We ran r2SCAN+rVV10//rev-vdW-DF2 on CH3 adsorbed on Ru(0001) precovered with 1.3 dmpd per nm² (1.59 nm² cell, dmpd: 2,4-dimethylpentadienyl) (remark: the same calculation in rev-vdW-DF2 missed its lab check on clean surfaces) and found that its E_ads (negative if bound) is -2.27 eV.
We ran r2SCAN+rVV10 on MgCp2 adsorbed on bare Pt(111) (coverage 0.94 per nm², intact) (remark: this method missed its lab check; partly dissociated, with a bond stretched by over 18%) and found that its adsorption energy E_ads (negative = exothermic) is -3.22 eV.
We ran r2SCAN+rVV10//rev-vdW-DF2 on atomic Br adsorbed on Al-terminated γ-TiAl(110) precovered with 7.3 Br per nm² (1.37 nm² cell) (remark: the same calculation in rev-vdW-DF2 missed its lab check on clean surfaces; the surface itself rearranges; an adsorbed state may be short-lived; the layer has a lower arrangement that the search missed; may include a further rebuilding of the surface; the slab's lower magnetic state isn't used) and found that its E_ads (negative if bound) is -3.34 eV.
When SiHCl3 adsorbed on Si0.5Ge0.5(100), with OH on each dimer's Si and H on its Ge, on alternate sides of the row (coverage 0.82 per nm², intact) is calculated with rev-vdW-DF2//r2SCAN+rVV10 (remark: not checked against measurements; one random arrangement of the alloy; at best metastable, as a reacted form is lower in r2SCAN+rVV10), the adsorption energy E_ads (negative = exothermic) is -0.43 eV.
When Sc(N(CH3)2)3 adsorbed on Al/Sc-terminated Al3Sc(111) precovered with 6.9 CH3 per nm² (A = 2.03 nm²) is calculated with r2SCAN+rVV10//rev-vdW-DF2 (remark: the same calculation in rev-vdW-DF2 missed its lab check on clean surfaces), the E_ads (negative if bound) is -1.30 eV.
When EtOH adsorbed on amorphous Si3N4 with 4.3 F and 4.3 NH per nm² (molecularly adsorbed at 0.86 per nm²) is calculated with r2SCAN+rVV10 (remark: not checked against measurements; one small patch, and a learned potential made the glass; the surface is metastable, as it has a lower form), the adsorption energy E_ads (negative = exothermic) is -0.75 eV.
When hexafluoroacetylacetone (enol) adsorbed on amorphous HfO2 with 6.7 F per nm² (molecularly adsorbed at 0.84 per nm²) is calculated with rev-vdW-DF2//r2SCAN+rVV10 (remark: not checked against measurements; one small patch, and a learned potential made the glass; the surface is metastable, as it has a lower form; a bond of the surface opens), the adsorption energy E_ads (negative = exothermic) is -0.93 eV.
We ran optB88-vdW//rev-vdW-DF2 on an atomic Cl adsorbate on the Si termination of CoSi2(111) after preadsorption of CO to a surface density of 3.6 per nm² (A = 1.12 nm²) (remark: the same calculation in rev-vdW-DF2 missed its lab check on clean surfaces) and found that its E_ads (negative if bound) is -3.27 eV and its ΔE_ads relative to the clean surface (positive = weaker adsorption) is -0.11 eV.